Calculated properties

crystal	space group	functional	result
orthorhombic In₂ZnAs₂Te	Imm2	r2SCAN	theoretical density 5.55 g/cm^3; energy above the lowest-energy combination of other phases 12 meV atom⁻¹
hexagonal Hf₂ScO₆	P-62m	r2SCAN	theoretical density 9.46 g/cm^3; energy above the lowest-energy combination of other phases 285 meV atom⁻¹; crystal binding energy relative to isolated atoms 7.10 eV per atom; DOS at EF 0.26 per eV per atom